| compound | symmetry | system | method | remark | result | experiment |
|---|---|---|---|---|---|---|
| ZrVAs2Cl2 | - | atomically thin sheet | revPBE | doubtful: it includes the strain energy of another functional's geometry | formation energy per atom -0.66 eV/atom | - |
| titanium dioxide-II | - | +0.5% axial strain in the [001] direction | GFN1-xTB (tight binding) | - | directionally averaged hole effective mass (harmonic mean) 1.145 m_0; strain energy E_s 0.162 meV/atom; uniaxial normal stress (compression negative) 1.090 GPa | unstrained TiO2 (anatase, I41/amd): hole mass 0.8 m_e |
| W3Co3SnGeSi2 | Pm, #6 | - | WC | - | DOS within ~0.2 eV of E_F 0.635 states/eV per atom | - |
| In2Ga3P3As2 | Cm, #8 | - | DFT-PBE | - | unit cell dimension a 13.55 Å; b 4.087 Å; unit cell dimension c 9.990 Å; D_calc 4.692 g/cc; average nearest-neighbor distance 2.442 Å; β (conventional cell) 119.3 ° | - |